First-principles data

monoclinic WCrO6 (space group P21/m, no. 11), +2% biaxial strain parallel to (001) | rev-vdW-DF2 | V/N 12.3 Å^3/atom